1. Ca4Au2SbP [P2/m], on the lattice of Ca4Au2AsP: r²SCAN lowest optical phonon at the zone centre (negative if imaginary) -45.11 cm⁻¹
2. BaCuO4 [P-1, No. 2]: r²SCAN (remark: doubtful) hole mass (harmonic mean over directions) 2.775 m_e
3. Y3Co2Ga [P4/mmm], -1.5% biaxial strain in the (001) plane: SevenNet-l3i5 (machine-learned potential) volume 20.0 Å³ per atom
4. InAl3P2Sb2 [R3m, No. 160], biaxial ε∥ = +1.5%, (0001) plane: r²SCAN calculated band gap 0.83 eV
5. Nb2VAlN2 [Imm2, No. 44]: GGA-PBEsol formation energy -0.76 eV per atom
6. BaPtWO6 [P312, No. 149]: mBJ (remark: doubtful) electron effective mass 3.06 electron masses
7. Sr2CuAgF8 [Fmmm, No. 69]: r2SCAN+D3(BJ) largest spin moment on one atom 0.776 μB
8. La2YCd [P4/mmm, No. 123]: SCAN+rVV10 (remark: doubtful) density of states within about 0.2 eV of the Fermi level 1.294 states/eV per atom